First-principles data

HSE06 run on CuAl2-type Cr₂B, point defect Fe_Cr, 1-in-16 replacement finished: D(E) averaged from about 0.4 eV below to about 0.4 eV above EF = 0.438 states/eV per atom
HSE06 run on Hf₃Si₂ (space group P4/mbm) finished: D(E) averaged from about 0.4 eV below to about 0.4 eV above EF = 0.508 states/eV per atom
r²SCAN+D3(BJ)-ATM+SOC run on CaPdZn₁₁ (space group P1̄), point defect Al_Zn (next to 1 Ca, 1 Pd and 12 Zn), 1-in-22 replacement finished: D(E) averaged from about 0.4 eV below to about 0.4 eV above EF = 0.302 states/eV per atom
rVV10 run on beta-W finished: D(E) averaged from about 0.4 eV below to about 0.4 eV above EF = 0.438 states/eV per atom
HISS run on Hf₂ZrSeTe₅ (space group P3m1), point defect Bi_Hf (next to 6 Te), 1-in-8 replacement finished: D(E) averaged from about 0.4 eV below to about 0.4 eV above EF = 0.163 states/eV per atom
LDA run on Fe₄Ir₄Mn₄AlGa₃ (space group P4̄3m) finished: D(E) averaged from about 0.4 eV below to about 0.4 eV above EF = 1.128 states/eV per atom, spin polarisation in the vicinity of the Fermi level = 15.54 %, largest local spin magnetic moment μ_spin = 2.439 Bohr magnetons
r²SCAN+SOC run on Sn3Ge2 (space group Cm), neutral Sn vacancy (site 2 of 6), 30-atom cell finished: D(E) averaged from about 0.4 eV below to about 0.4 eV above EF = 0.265 states/eV per atom
MGGAC run on MgZrGa₂ (space group P4/mmm) finished: D(E) averaged from about 0.4 eV below to about 0.4 eV above EF = 0.284 states/eV per atom
HSE06 run on La2Rh4AuAs3 (space group P-4m2), neutral Rh interstitial, 30-atom cell (remark: doubtful: the average over energy may be far from the value at the Fermi level itself, and can even change the other way) finished: D(E) averaged from about 0.4 eV below to about 0.4 eV above EF = 0.374 states/eV per atom
HSE03 run on Fe₆Co (space group R3̄m), point defect V_Fe× (next to 8 Fe), 28-atom host supercell finished: D(E) averaged from about 0.4 eV below to about 0.4 eV above EF = 0.416 states/eV per atom, spin polarisation in the vicinity of the Fermi level = -47.86 %, cell spin magnetic moment = 71.52 Bohr magnetons, largest local spin magnetic moment μ_spin = 3.104 Bohr magnetons
LDA run on CeIrGe₃ (space group I4mm), point defect Al_Ge (4-fold site), 1-in-15 replacement finished: D(E) averaged from about 0.4 eV below to about 0.4 eV above EF = 2.151 states/eV per atom, spin polarisation in the vicinity of the Fermi level = 37.93 %, cell spin magnetic moment = 2.467 Bohr magnetons, largest local spin magnetic moment μ_spin = 0.485 Bohr magnetons
GFN1-xTB (tight binding) run on Nb₂WS₅Se (space group Cm) finished: D(E) averaged from about 0.4 eV below to about 0.4 eV above EF = 0.869 states/eV per atom
optB88-vdW run on MgTi2Pt2CuZn2 (space group P-4m2) finished: D(E) averaged from about 0.4 eV below to about 0.4 eV above EF = 0.571 states/eV per atom
r2SCAN run on V₇Ir (space group I4/mmm) finished: D(E) averaged from about 0.4 eV below to about 0.4 eV above EF = 0.960 states/eV per atom
r2SCAN run on ZrTi4Co (space group P4/mmm), Ta substituting for Zr, 1 in 4 finished: D(E) averaged from about 0.4 eV below to about 0.4 eV above EF = 1.072 states/eV per atom, spin polarisation in the vicinity of the Fermi level = 3.19 %, cell spin magnetic moment = 1.7 Bohr magnetons, largest local spin magnetic moment μ_spin = 1.212 Bohr magnetons
r²SCAN+SOC run on L12 TaIr₃, point defect Rh_Ir, 1-in-24 replacement finished: D(E) averaged from about 0.4 eV below to about 0.4 eV above EF = 0.383 states/eV per atom
PBEsol run on Bi₂CuO₄ (space group P4/ncc), point defect Pt_Cu, 1-in-4 replacement (remark: not the ground state) finished: D(E) averaged from about 0.4 eV below to about 0.4 eV above EF = 0.169 states/eV per atom, spin polarisation in the vicinity of the Fermi level = 25.02 %, cell spin magnetic moment = 2.929 Bohr magnetons, largest local spin magnetic moment μ_spin = 0.544 Bohr magnetons
PBEsol run on IrRh3Cu3 (space group P63/m), neutral Cu vacancy, 28-atom cell finished: D(E) averaged from about 0.4 eV below to about 0.4 eV above EF = 1.067 states/eV per atom
HSE12s run on MnRh6Al5 (space group Cmmm) finished: D(E) averaged from about 0.4 eV below to about 0.4 eV above EF = 0.130 states/eV per atom, spin polarisation in the vicinity of the Fermi level = 9.81 %, largest local spin magnetic moment μ_spin = 4.396 Bohr magnetons
vdW-DF-cx run on WMo₈Pt₃ (space group P2/m), point defect Pt_Mo× (site 5 of 5), 24-atom host supercell finished: D(E) averaged from about 0.4 eV below to about 0.4 eV above EF = 0.796 states/eV per atom
r2SCAN run on ScHfZr₆ (space group Amm2), point defect Hf_Sc×, 32-atom host supercell finished: D(E) averaged from about 0.4 eV below to about 0.4 eV above EF = 0.870 states/eV per atom
r2SCAN run on Mg₃HfPd₄ (space group I4/mmm) finished: D(E) averaged from about 0.4 eV below to about 0.4 eV above EF = 0.502 states/eV per atom
vdW-DF2 run on La6SbAs2Br6 (space group P-31m) finished: D(E) averaged from about 0.4 eV below to about 0.4 eV above EF = 0.454 states/eV per atom
PBEsol run on TiTaC (space group R3m) finished: D(E) averaged from about 0.4 eV below to about 0.4 eV above EF = 0.658 states/eV per atom